{"compound": "GaVTa", "space_group": "Imma", "method": "rVV10", "N(E) within ~0.2 eV of E_F [states/eV per atom]": 0.739}
{"compound": "BeCu2", "space_group": "I4/mmm", "system": "on the lattice of BeAu2", "method": "DFT-PBEsol", "calculated E_g [eV]": 0.00}